[DFT-LDA] WMoS3Se in P3m1, neutral oxygen interstitial, 24-atom cell, from the pure elements (remark: doubtful: it includes the strain energy of another functional's geometry): formation enthalpy = 0.88 eV
[r2SCAN+D3(BJ)] ordered Mg0.6Zn0.4O in R-3m, fluorine incorporated on the oxygen sublattice (next to 6 Mg), 20% F (remark: doubtful): total spin moment ms of the cell = 0.100 μ_B, largest atomic spin magnetic moment = 0.021 μ_B
[DFT-LDA] LiC (lithium carbide) in Immm, neutral lithium antisite on the carbon site, 32-atom cell, C-rich (remark: doubtful: it includes the strain energy of another functional's geometry): formation enthalpy = 2.83 eV
[PET-OMAD-S (machine-learned potential)] Zn3SSe2 in P3m1, (11-20)-oriented surface, 6.0 Å film: surface energy σ = 0.45 J m⁻²
[DFT (PBEsol)] In2Ga3AlSbAs5 in Cm, germanium incorporated on the indium sublattice (next to 2 As and 2 Sb), 1 in 6 (remark: doubtful): ΔE_sub = 0.43 eV
[BLYP] α-cristobalite-like CO2 in P4_12_12, (0 0 1)-oriented surface, 12.7 Å film: electron affinity χ = 3.49 eV
[PET-MAD-S 1.6 (machine-learned potential)] Ag2Mg4Ga2Se7S in Pm: isotropic shear modulus μ (Hill approximation) = 17.44 GPa, E_VRH = 46.94 GPa, largest normal-mode wavenumber at the simulation cell's Brillouin-zone center = 340.8 cm⁻¹, excess enthalpy over a mechanical mixture of Pmn21 AgMg2GaS4 and Pmn21 AgMg2GaSe4 = 0.259 meV per atom, isotropic Poisson ratio (VRH) = 0.346, longitudinal sound speed in the polycrystalline material = 4.161 km/s
[revPBE] GaAlNAs in R3m, (11-20)-oriented surface, 3.5 Å film: VBM depth below vacuum = 5.22 eV
[AM05] YScN2 (yttrium scandium nitride) in P4/mmm, (1 1 0)-oriented surface, 4.7 Å film: electron affinity χ = 2.23 eV
[DFT (PBE)] In2SbAs in P-4m2, neutral As vacancy, 32-atom cell, from the pure elements: formation enthalpy = 2.15 eV
[PET-OMAD-S (machine-learned potential)] ordered CsCl0.5Br0.5 in R-3m (remark: without LO-TO splitting): highest Γ-point phonon frequency = 112 cm⁻¹
[HSE06@PBE] BaTaSbO6 in P312: calculated E_gap = 4.52 eV